Compound; Symmetry; System; Method; Result
MnFeGaO4; Imma, No. 74; transition: Curie; r2SCAN fit to orders; "mean-field Curie temperature by the fit to orders 733 K; Curie-Weiss temperature by the fit to orders -1063 K; magnon bandwidth by the fit to orders 83 meV"
SrCu3Mn4O12; Im-3; transition: Curie; r2SCAN+U fit to orders; "mean-field Curie temperature by the fit to orders 227 K; Curie-Weiss temperature by the fit to orders -162 K; magnon bandwidth by the fit to orders 157 meV; spin-wave stiffness by the fit to orders 139 meV Å²"